[r²SCAN+rVV10] Hf_W + H adatom pair in a suspended 2H-WS₂ monolayer (remark: depends on the cell's size; the same atoms are lower as another defect; such values missed their lab check): (+1/0) donor level above the valence band = -0.22 eV, donor ionization energy (+1/0) = 2.19 eV, (+1/0) charge transition level relative to the vacuum level = -6.17 eV
[r²SCAN + T-matrix and Boltzmann transport] MgO (space group Fm3̄m, #225), iron at an interstitial site, q = +2, S = 4/2, without phonon–carrier scattering, n_def = 1×10²⁰ cm⁻³ (remark: this method missed its lab check on dopants that give free carriers; the defect's scattering is probably a little low; leaves out scattering by the defect's spin or reorientation; rough, as an atom is too loosely held to be harmonic): relative decrease in lattice thermal conductivity κ_L at room temperature = 43 %, thermal resistivity increment ΔW (300 K) = 14 m K/kW